Simulation summary

Q: What does r2SCAN give for a (100)-oriented film of Fe2Co4Ni (~10 Å thick, indexed on the ordered crystal's axes, outermost Co replaced by Ir)?
A: The vacuum work function is 5.21 eV.

Q: What does PBE give for Ru2Si(001) in Pnma, #62 (t_film = 7.4 Å)?
A: The vacuum work function is 4.50 eV.

Task: estimate the r²SCAN+SOC result for D019 Mg3Sn(0001) (t_film = 5.2 Å).
Answer: vacuum work function 3.86 eV

Q: What does PBE give for the (001) surface of Sb3N5 in Cmcm (5.2 Å film)?
A: The vacuum work function is 5.16 eV.

Task: estimate the revPBE result for CoPtGeSi(001) in P21, #4 (t_film = 16.5 Å).
Answer: vacuum work function 4.93 eV

Task: estimate the PBE result for TiHfCN(110) in P4/mmm, #123 (t_film = 6.7 Å).
Answer: vacuum work function 3.04 eV

Q: What does RPBE give for monoclinic tungsten diphosphide(100) (t_film = 3.7 Å)?
A: The vacuum work function is 4.56 eV.

Q: What does PBE give for a (100)-oriented film of ordered NiGe0.5Si0.5 (roughly 9 Å in thickness, outermost Ge sites occupied by Ti)?
A: The vacuum work function is 3.38 eV.

Task: estimate the LDA result for a 2D form of TiSnSe4 in C2/m, #12 (2-layer).
Answer: vacuum work function 5.94 eV

Task: estimate the PBEsol result for LaLuN2(110) in P4/mmm, #123 (t_film = 7.5 Å).
Answer: vacuum work function 2.33 eV

Task: estimate the PBE result for RuPdGe2(100) in P21, #4 (t_film = 14.5 Å).
Answer: vacuum work function 4.40 eV

Task: estimate the PBE result for HfCoNiSi2(100) in I-4m2, #119 (t_film = 3.7 Å).
Answer: vacuum work function 4.41 eV

Q: What does WC give for ordered Zr0.5Ti0.5Si(100) in Pmn21, #31 (t_film = 5.6 Å)?
A: The vacuum work function is 3.69 eV.

Q: What does PBE give for a (100)-oriented film of Sn (tin) (roughly 9 Å in thickness, outermost Sn sites occupied by Si)?
A: The vacuum work function is 4.65 eV.

Task: estimate the PBE result for Nb3CN2(010) in Immm, #71 (t_film = 6.6 Å).
Answer: vacuum work function 3.22 eV

Task: estimate the PBEsol result for ordered Zr0.5Ti0.5GeSi(100) in C2, #5 (t_film = 6.6 Å).
Answer: vacuum work function 4.14 eV

Task: estimate the LDA result for a (10-10)-oriented surface of RbC8 (rubidium graphite) in P6/mmm, #191 (t_film = 12.9 Å).
Answer: vacuum work function 2.64 eV

In experiments on CoSi2 (Fm-3m), the work function is 4.55 eV (polycrystal).
Task: estimate the AM05 result for the (111) surface of fluorite-type CoSi2 in Fm-3m (18.4 Å film).
Answer: vacuum work function 5.02 eV

Task: estimate the LDA result for W2Mo(100) in C2/m, #12 (t_film = 19.1 Å).
Answer: vacuum work function 4.34 eV

Q: What does LDA give for the (11-20) surface of TiMoC in P3m1 (6.0 Å film)?
A: The vacuum work function is 3.84 eV.

Task: estimate the r2SCAN result for Co2ZrSi2(100) in I4/mmm, #139 (t_film = 3.7 Å).
Answer: vacuum work function 4.63 eV

Task: estimate the PBE result for CsCl-type LaHg(110) in Pm-3m, #221 (t_film = 11.1 Å).
Answer: vacuum work function 2.97 eV

Q: What does PBEsol give for TaVN(100) in P4/nmm, #129 (t_film = 7.6 Å)?
A: The vacuum work function is 3.93 eV.

Experimentally, VB2 (P6/mmm) has a work function of 3.88 eV (probably effective work function, type uncertain, thermionic emission).
Task: estimate the PBEsol result for hexagonal vanadium diboride(11-20) (t_film = 4.5 Å).
Answer: vacuum work function 5.45 eV

Q: What does r2SCAN give for HfVSi(100) in P4/nmm, #129 (t_film = 5.4 Å)?
A: The vacuum work function is 4.19 eV.

Q: What does PBEsol give for the (100) surface of Ti5C2N3 in C2/m (17.5 Å film)?
A: The vacuum work function is 3.85 eV.

Task: estimate the PW91 result for delafossite silver indium oxide(10-10) in R-3m, #166 (t_film = 3.9 Å).
Answer: vacuum work function 5.74 eV

Q: What does r2SCAN give for Bi replacing Se (site 4 of 5) in a sheet of Sn3SSe5 (1/15 substitution) (remark: doubtful)?
A: The vacuum work function is 5.53 eV.

Q: What does PBEsol give for ordered Zr0.2Ti0.8N(001) in Immm, #71 (t_film = 22.7 Å)?
A: The vacuum work function is 3.04 eV.

Q: What does r2SCAN give for WSiGe(0001) in P3212, #153 (t_film = 6.7 Å)?
A: The vacuum work function is 4.36 eV.

Task: estimate the rev-vdW-DF2 result for BaAgO2(001) in Cmcm, #63 (t_film = 6.6 Å).
Answer: vacuum work function 3.72 eV

Q: What does PBEsol give for the (0001) surface of NbCo3 in P63/mmc (6.2 Å film)?
A: The vacuum work function is 5.01 eV.